DFT results

compound  system  functional  remark  overall free-energy barrier ΔG‡ (25 °C, largest climb from the reactants or any earlier minimum) [kJ/mol]  common logarithm of the transition-state theory (TST) rate per bond per second in 1 molar etchant at 25 °C
Si–O bond cleavage in SiH3–OSiH3 (HSQ cluster model) by OH⁻ in aqueous solution  3 further explicit waters, etchant at 1 mol/L, associative path  ωB97M-V/C-PCM//B3LYP-D4  this method missed its lab check; rough, as its top isn't a saddle  42.5  5.4